Formula & Space group & Functional & max. atomic spin moment m_s [μB] \\
\hline
NbTiO4 & P4/mmm, No. 123 & WC & 0.426 \\